First-principles data

MgHfIr$_{2}$ (space group P4/mmm), 193Ir nuclear gamma resonance (NGR) spectrum
functional: r2SCAN
isomer shift against Ir metal (Ir): 0.43 mm/s

Ni$_{2}$IrGe (space group P4/mmm), 193Ir nuclear gamma resonance (NGR) spectrum
functional: r2SCAN
isomer shift against Ir metal (Ir): -0.08 mm/s